Simulation summary

Formula  Space group  Method  Result  observed
cadmium(II) telluride (CdTe)  P6_422, hexagonal  revPBE  Hill shear modulus 16.92 GPa; Young's modulus (Voigt–Reuss–Hill average) 44.50 GPa; Hill-averaged Poisson ratio 0.315; longitudinal sound speed in the polycrystalline material 3.246 km s⁻¹; aggregate shear-wave velocity V_S 1.687 km s⁻¹; elastic-constant Debye temperature T_D 174.3 K  CdTe (F-43m): shear modulus = 14 GPa (polycrystal, 298 K), longitudinal speed of sound = 3.08 km/s; CdTe (cubic, F-43m): Debye temperature = 160 K; CdTe (zincblende, F-43m): Young's modulus = 37 GPa, Poisson's ratio = 0.41, transverse speed of sound = 1.7 km/s (300 K)
Na5Sr2Bi3  I4/mmm, tetragonal  PET-OMat-S (machine-learned potential)  Hill shear modulus 9.80 GPa; Young's modulus (Voigt–Reuss–Hill average) 24.77 GPa; elastic stiffness constant C11 31.01 GPa; elastic stiffness constant C12 12.83 GPa; elastic stiffness constant C13 11.50 GPa; elastic stiffness constant C33 24.68 GPa  -
EuZn3  Fm-3m, cubic  PET-OMat-S (machine-learned potential)  Hill shear modulus 8.69 GPa; Young's modulus (Voigt–Reuss–Hill average) 24.59 GPa; elastic stiffness constant C11 63.39 GPa; elastic stiffness constant C12 40.41 GPa; elastic stiffness constant C44 7.20 GPa; Hill-averaged Poisson ratio 0.415  -
thorium diantimonide (ThSb2)  P4/nmm, tetragonal  PET-OMat-S (machine-learned potential)  Hill shear modulus 28.42 GPa; Young's modulus (Voigt–Reuss–Hill average) 75.38 GPa; elastic stiffness constant C11 116.7 GPa; elastic stiffness constant C12 66.03 GPa; elastic stiffness constant C13 50.65 GPa; elastic stiffness constant C33 92.30 GPa  -